MgPt2Al in #123, +0.5% uniaxial strain along [001] by LDA -> V/N 14.6 Å^3/atom
TiSn3S7Se in #160, +2% uniaxial strain along [0001] by PBEsol (remark: doubtful) -> hole effective mass (harmonic mean over directions) 0.848 m0
RbCuAg2Se2 in #12 by HSE06 -> computed electronic band gap 2.69 eV
C6H3Cl2NO2 in #11 by PBEsol+D3 -> computed direct band gap 2.415 eV
Pb3Ti2O5F4 in #139, at 4 GPa by r²SCAN -> effective mass of electrons 0.66 m0
Sr4Ag6AlGa in Fmm2 by r²SCAN -> V/N 26.4 Å^3/atom
C14H8AuBi6O2 in #2, at 3 GPa by TM -> DOS within ~0.4 eV of EF 0.128 states/eV per atom
MgZn2O3 in P-3m1 by MACE-MPA-0 (machine-learned potential) -> V/N 10.0 Å^3/atom
PtTaF6 in C2/m, -3.6% biaxial strain in the (100) plane, other dimensions held by r2SCAN+rVV10 -> DOS within ~0.2 eV of EF 0.458 states/eV per atom
Zn3SeTe2 in C222, +1.5% biaxial strain in the (001) plane by PBE0 -> computed electronic band gap 1.57 eV
PbSiGe2 in #38 by PBEsol -> DOS within ~0.2 eV of EF 0.093 states/eV per atom
cinnabar cadmium telluride in #152 by PBEsol -> polycrystalline shear modulus in the Voigt-Reuss-Hill approximation 17.05 GPa, E_VRH 45.59 GPa, C11 65.00 GPa, C12 30.75 GPa, C13 39.74 GPa, C33 73.16 GPa; vs measured: CdTe (F-43m): shear modulus 14.2 GPa; CdTe (zincblende, F-43m): Young's modulus 37 GPa
XeC2O4F2 in #12, at 1 GPa by HSE06+D3(BJ) -> computed electronic band gap 5.38 eV
ZrSn2PtSe8 in P2/m by r2SCAN+D3(BJ) -> V/N 25.4 Å^3/atom
InB3N4 in #38, -0.75% biaxial strain in the (010) plane by GFN1-xTB (tight binding) (remark: doubtful: it relaxed to a cell whose proportions differ from the given one's by over 8%) -> computed electronic band gap 0.00 eV
Ti3Co2Cu2 in I4/mmm, at 12 GPa by EAM (force field) -> V/N 12.9 Å^3/atom
ordered In0.5Ga0.5As in #25 by HSE06 -> DOS within ~0.2 eV of EF 0.290 states/eV per atom
MgMn4Se2Te3 in #119, spins alternating (100) planes by r²SCAN -> crystal density 4.468 g cm⁻³, mean nearest-neighbour distance 2.631 Å
GaSbO4 in C2/m by r²SCAN (remark: doubtful) -> hole effective mass (harmonic mean over directions) 6.243 m0
CsHgZn3As3 in #25 by PBEsol+D3 -> heat of formation -0.18 eV/atom
Pd2Se in #194, on the lattice of Pd2Te by PBEsol -> DOS within ~0.2 eV of EF 0.717 states/eV per atom
NbCoSe2 in #115, +2.4% biaxial strain in the (001) plane by HSE06 -> computed electronic band gap 0.00 eV
NaHF2 (sodium hydrogen difluoride) in #166 by SevenNet-0 (machine-learned potential) -> C44 6.47 GPa, ν_VRH 0.354, isotropic aggregate VP 4.787 km s⁻¹, transverse sound velocity vt of the polycrystalline aggregate 2.275 km s⁻¹, elastic-constant Debye temperature TD 329.9 K
Ba2GaNbO6 in Fm-3m by HSE06 -> heat of formation -2.81 eV/atom
NpGa2 in #227 by HSEsol -> net spin moment 1.39 μ_B/atom
Zr3PtNiAgAl3 in P-6 by r²SCAN -> cell parameter a 6.770 Å, length of lattice vector c 3.951 Å, crystal density 7.584 g cm⁻³, mean nearest-neighbour distance 2.621 Å
LaScAl2O6 in #164 by r²SCAN -> hole effective mass (harmonic mean over directions) 1.718 m0, median optical excitation energy 9.656 eV
FePt5 in #65, spins alternating (110) planes by N12 -> net spin moment 0.00 μ_B/atom
Zr3Au5 in #123 by PBEsol -> DOS within ~0.2 eV of EF 0.645 states/eV per atom
C2H8N6NiS2 in #14 by LDA -> computed direct band gap 1.429 eV
Zr2S3 in C2/m, -0.75% uniaxial strain along [100] by SevenNet-0 (machine-learned potential) -> ΔE vs. the undeformed cell 0.306 meV atom⁻¹, longitudinal stress in uniaxial tension (+) or compression (−) -0.625 GPa
AmO2 (americium dioxide) in #225, +1.5% biaxial strain in the (001) plane by PBEsol -> crystal density 11.84 g cm⁻³, mean nearest-neighbour distance 2.323 Å, shortest bond length from O to its first coordination sphere 2.323 Å, largest O–ligand distance in the first coordination shell 2.323 Å, strain perpendicular to the (001) plane -0.984 %; vs measured: unstrained AmO2 (Fm-3m): density 11.68 g/cm³